Simulation summary

According to PBEsol ΔSCF on r²SCAN+rVV10 geometries, a surface Ge atom (bonded to 3 Ge, and to Cl of the adsorbate; 0.6 Å below the adsorbate-free surface's top heavy atom; one of 2 alike) beside the adsorbed product of the step HfCl4 → HfCl3* + Cl* on bare Ge(100), with buckled dimers (p(2×2)) (coverage 0.78 per nm²) (remark: its lab check passed, but had no case like this; a 3p hole stands in for the 3d one; the product may have lower forms) has a core-level Ge 3d5/2 binding energy (from the vacuum level of the adsorbate-free surface, calibrated to one measured line) of 34.12 eV and a core-level Ge 3d5/2 binding-energy shift (relative to the substrate's own line) of 0.29 eV.